Simulation summary

Formula  Space group  Method  Remark  Result
Ca$_{2}$PtAu  Amm2, orthorhombic  RPA@r2SCAN  -  formation energy -0.8 eV atom⁻¹
Zr2Pt2GaSb  I-42d  HISS  -  calculated band-gap energy 1.4 eV
LuIrF$_{6}$  R$\bar{3}$, rhombohedral  r²SCAN  -  formation energy -2.9 eV atom⁻¹
Cs$_{2}$PbZn$_{2}$Se$_{4}$  C2/m, monoclinic  MACE-MPA-0+D3(BJ) (machine-learned potential)  without LO-TO splitting  highest optical phonon frequency at Γ 210 1/cm